First-principles data

crystal	case	method	remark	quadrupole coupling C_Q of ¹⁷O [MHz]
amorphous InGaZnO4 of low density (5.53 g/cm³)	O atom (bonded to 1 In, 1 Ga and 1 Zn; 3.69 Å from the defect) at interstitial H (charge -1; as a hydroxyl; nearest metals Zn at 2.5 Å, Ga at 2.6 Å, In at 2.7 Å, Zn at 2.8 Å and Ga at 3.0 Å)	HSE06 on r²SCAN geometries	such values missed their lab check; a learned potential made the glass; the structure isn't a minimum in HSE06; metals trap two of the electrons, and in HSE06 such forms are almost never as stable as charge +1; includes a lasting rearrangement of the glass	-3.76